Simulation summary

r2SCAN+rVV10 predicts that C11H11NO3S2 in P-1 has a N-site V<sub>zz</sub> of -2.49 ×10²¹ V/m², a quadrupole asymmetry parameter for nitrogen of 0.13, a magnitude of C<sub>Q</sub>(N) of 1.23 MHz and a highest nuclear quadrupole resonance frequency of nitrogen of 0.964 MHz. r2SCAN gives trigonal Ag<sub>4</sub>ZnGa<sub>7</sub> in P-3m1, no. 164 a heat of formation of 0.05 eV atom⁻¹. HSE06 predicts that monoclinic Ni<sub>2</sub>MnBr<sub>6</sub> in C2/m, no. 12 has a computed energy band gap of 3.06 eV. r2SCAN+rVV10 predicts that monoclinic CsLiMg<sub>2</sub>Cl<sub>6</sub> in C2/c, no. 15 has a Bader partial charge averaged over Cs sites of 0.88 e, a Bader partial charge averaged over Li sites of 0.90 e, a Bader partial charge averaged over Mg sites of 1.74 e and a Bader partial charge averaged over Cl sites of -0.88 e. r2SCAN shifted to the HSE06 gap predicts that monoclinic Sr<sub>4</sub>Cu<sub>2</sub>O<sub>7</sub> in P2<sub>1</sub>/c, no. 14 has a RI (589 nm, ⊥ bc plane) of 2.68, a refractive index along the c axis at 589 nm of 3.37 and a RI at 589 nm (along b) of 3.47. r2SCAN+rVV10 predicts that K3Se2S in P-62m has a conduction-band effective mass of 0.37 mₑ. HSE06 predicts that triclinic MgV<sub>4</sub>O<sub>10</sub> in P-1, no. 2 has a computed energy band gap of 3.07 eV. r2SCAN gives Ba2La2Ge4O13 in C2/c an electron effective mass along an axis tilted 15 degrees from [101] of 0.46 mₑ, an electron effective mass along an axis tilted 2 degrees from [10−1] of 0.47 mₑ and an effective mass of electrons along the crystallographic b axis of 0.48 mₑ.